Computed values

crystal, case, method, remark, energy relative to the wurtzite-type (B4) structure [meV per formula unit]
"Al0.67Sc0.33N in the flat-layer P6_3/mmc-type hexagonal structure (planarity imposed), 4.17% of cation sites occupied by Gd", "stress-free, one quasi-random Al30Sc16Gd2N48 cell", PBEsol, not checked against measurements, 61.1
"layered hexagonal ZnO co-doped with 4.17 cat% Na and 4.17 cat% Sc, held flat", "stress-free, one quasi-random Zn44Na2Sc2O48 cell", r²SCAN, not checked against measurements, 89.9
rs-Al0.83Sc0.17N with 16.7 cation% Ga, "stress-free, one quasi-random Al32Sc8Ga8N48 cell", HSE06 on r²SCAN+rVV10 geometries, the same calculation in r2SCAN+rVV10 missed its lab check, 311.6
B3-type AlN with Y at 8.33% cation-site occupancy, "stress-free, one quasi-random Al44Y4N48 cell", HSE06 on r²SCAN+rVV10 geometries, not checked against measurements, 71.5
zinc blende AlN with Zn on 12.5% of the cation sites and Zr on 12.5% of the cation sites, "stress-free, one quasi-random Al36Zn6Zr6N48 cell", HSE06 on r²SCAN+rVV10 geometries, not checked against measurements, 38.4
"layered hexagonal GaN co-doped with 4.17 cat% Mg and 4.17 cat% Ti, held flat", "stress-free, one quasi-random Ga44Mg2Ti2N48 cell", r²SCAN+rVV10, not checked against measurements, 424.0
"layered hexagonal GaN co-doped with 8.33 cat% Li and 8.33 cat% Nb, held flat", "stress-free, one quasi-random Ga40Li4Nb4N48 cell", LDA, not checked against measurements, 253.7
B3-type Al0.75Sc0.25N with Ga at 50% cation-site occupancy, "stress-free, one quasi-random Ga24Sc12Al12N48 cell", PBEsol, not checked against measurements, 60.5